formula, symmetry, system, theory, remark, top optical phonon [cm-1]
monoclinic Ga5 In1 Se3 Te3, "Cm, #8", +2% uniaxial strain along [010], rVV10, without LO-TO splitting, 265